Calculated properties

Compound  Symmetry  Functional  Bulk elastic modulus [GPa]
tetragonal RbMg4Bi3  P4/mmm  r2SCAN  22